DFT results

| Compound | Case | Functional | Remark | Result |
|---|---|---|---|---|
| bare Co(0001) | O atom (in CO; bonded to C; one of 2 alike) of the adsorbed product of the step Co(C5H5)(CO)* → Co(C5H5)* + CO* (earlier: CoCp(CO)2 dissociates at its bond to CO), coverage 1.19 per nm² | RPBE ΔSCF on r2SCAN+rVV10 geometries | not checked against measurements; the product may have lower forms | ΔEB(O 1s) + Φ(adsorbate-free surface), relative to gaseous (C5H5)Co(CO)2, O bonded to C -2.12 eV |
| SiO2 on Si(001) | O atom (bonded to 2 Si at 1.61 to 1.62 Å with an angle of 132°; 4.5 Å from the defect's centre; 0.5 Å into the amorphous SiO2 from the interface) at In on Si's site with added H (charge 0; 3.2 Å into the Si from the interface) in a stack | r2SCAN ΔSCF on HSE06 geometries | atoms' shifts narrowly missed their lab check; one small model of the interface | O 1s core-level shift (CLS) referenced to the same atom in the defect-free cell 0.16 eV |
| GeO2/Ge(001) stack | O atom (bonded to 2 Ge at 1.76 to 1.77 Å with an angle of 154°; 1.8 Å from the defect's centre; 0.5 Å into the Ge from the interface) at a Ge dangling bond (backed by two Ge and one O) (charge 0; spin moment 1 μB; 0.8 Å into the Ge from the interface) in a stack | HSE06 ΔSCF | atoms' shifts narrowly missed their lab check; one small model of the interface; the mean of any spin-split line; includes this model's interface dipole | O 1s binding energy shift relative to the average inside the defect-free amorphous GeO2 -1.46 eV |
| SiO2 on polar GaN surfaces | added O atom (bonded to 1 N at 1.49 Å and 1 Ga at 1.79 Å with an angle of 95°; 0.2 Å into the amorphous SiO2 from the interface at the Ga face (0001) of GaN) at a Ga dangling bond (backed by three N) with added O (charge +1; 0.3 Å into the GaN from the interface at the Ga face (0001) of GaN) in a stack | HSE06 ΔSCF | atoms' shifts narrowly missed their lab check; one small model of the interface | O 1s binding energy shift relative to the average inside the defect-free amorphous SiO2 0.43 eV |